Formula	Symmetry	System	Functional	Remark	ΔE_sub [eV]
Ru2PtNiAl4	P4mm	Mn atom occupying a Ru lattice site (Mn(Ru)) (14-fold site), site fraction 1/8	r²SCAN	-	0.6
Mg2ScZrAu2Ag2	P-4m2	Hf atom occupying a Zr lattice site (Hf(Zr)), site fraction 1/4	AM05	doubtful: it includes the strain energy of another functional's geometry	0.2
strontium orthostannate (Sr2SnO4)	P4_2/ncm	Ge atom occupying a Sn lattice site (Ge(Sn)), site fraction 1/4	r2SCAN+rVV10	doubtful	-0.1
ScAu3O6	P-1	Pt atom occupying an Au lattice site (Pt(Au)) (site 1 of 3), site fraction 1/9	HSE06	doubtful: it includes the strain energy of another functional's geometry	-0.8
H2MnPO5	C2/c	S atom occupying an O lattice site (S(O)) (next to 1 P), site fraction 1/20	PBEsol	not the ground state	3.3
ZrPtSi2	Cmcm	As substituting for Si (3-fold site), 1 in 36	SevenNet-l3i5 (machine-learned potential)	-	0.8
Hg3STe2	C2	I substituting for Te, 1 in 8	mBEEF	doubtful: it includes the strain energy of another functional's geometry	0.6
Sn3Ge5	Fmm2	Sb substituting for Ge (site 2 of 3), 1 in 20	PBEsol	-	0.3
gamma-InSe	R3m	Ir substituting for In (site 2 of 2), 1 in 14	r2SCAN+rVV10	-	3.1
KYIn2Cl6	R3	Ti atom occupying an Y lattice site (Ti(Y)), site fraction 1/4	HSE06	doubtful: it includes the strain energy of another functional's geometry	2.7
V3AsN	Cmcm	C atom occupying a N lattice site (C(N)), site fraction 1/6	HSE06	-	0.8
TiNbGaAl	Pmmm	Mn atom occupying a Ti lattice site (Mn(Ti)), site fraction 1/8	PET-OMat-S (machine-learned potential)	-	1.0
Sn3Ge3Si2	Pm	Sb atom occupying a Sn lattice site (Sb(Sn)) (next to 3 Ge and 1 Sn), site fraction 1/12	LDA	doubtful: it includes the strain energy of another functional's geometry	0.5
Sc5In2AlN8	C222	C atom occupying a N lattice site (C(N)) (next to 1 Al, 1 In and 4 Sc), site fraction 1/16	PBEsol	-	3.8
Ba2CuSi2O7	P-42_1m	S atom occupying an O lattice site (S(O)) (site 1 of 3), site fraction 1/28	MACE-MPA-0 (machine-learned potential)	-	4.2
Cu6InO8	Fm-3m	Cd atom occupying an In lattice site (Cd(In)), site fraction 1/4	LDA	doubtful: it includes the strain energy of another functional's geometry	2.4
BaCu4Se3	Cmcm	Bi substituting for Se (6-fold site), 1 in 12	r²SCAN	-	1.6
KB3S5	P1	Ga atom occupying a B lattice site (Ga(B)) (site 2 of 3), site fraction 1/12	r²SCAN	-	-0.1
ScCuZrSe4	Imma	Cd atom occupying a Sc lattice site (Cd(Sc)), site fraction 1/4	PET-MAD-S 1.6 (machine-learned potential)	-	3.8
LiSbS	P2_1/m	Se atom occupying a S lattice site (Se(S)), site fraction 1/8	HSE06	-	0.2
V2CrCo	P4/mmm	Cu atom occupying a Co lattice site (Cu(Co)), site fraction 1/8	PBEsol	-	0.8
LuO2	C2/m	Sc atom occupying a Lu lattice site (Sc(Lu)), site fraction 1/8	PET-OMat-S (machine-learned potential)	-	0.6
MnIr8	I4/mmm	Fe atom occupying an Ir lattice site (Fe(Ir)) (next to 10 Ir and 2 Mn), site fraction 1/24	PBEsol	-	0.2
WP2	C2/m	Bi substituting for P (6-fold site), 1 in 24	HSE06	-	3.4